Calculated properties

When a selenium-for-oxygen substitution (SeO) in rutile germania is calculated with hybrid DFT (HSE06) (remark: this charge state isn't settled), the distance from the Se atom to its nearest neighbour, O (charge +4) is 1.75 Å, the displacement of the Se atom from the lattice site (charge +4) is 1.24 Å, the distance from the Se atom to its nearest neighbour, Ge (charge +1) is 2.21 Å, the displacement of the Se atom from the lattice site (charge +1) is 0.29 Å, the distance from the Se atom to its nearest neighbour, Ge (charge 0) is 2.19 Å and the displacement of the Se atom from the lattice site (charge 0) is 0.48 Å.

We ran hybrid DFT (HSE06) on a selenium-for-oxygen substitution (SeO) in molybdite (molybdenum(VI) oxide) (4c site, 1-fold coordinated by molybdenum, average site–Mo distance 1.67 Å) and found that its distance from the Se atom to its nearest neighbour, O (charge +6) is 1.67 Å, its displacement of the Se atom from the lattice site (charge +6) is 1.23 Å, its distance from the Se atom to its nearest neighbour, O (charge +4) is 1.77 Å, its displacement of the Se atom from the lattice site (charge +4) is 0.66 Å, its distance from the Se atom to its nearest neighbour, O (charge +3) is 1.78 Å and its displacement of the Se atom from the lattice site (charge +3) is 0.67 Å.